Computed values

Task: estimate the PBEsol result for trigonal Zn3Ba2 (#164) (remark: doubtful).
Answer: c-axis Drude plasma frequency 2.576 eV and ρλ along the c-axis 25.38 10⁻¹⁶ Ω m²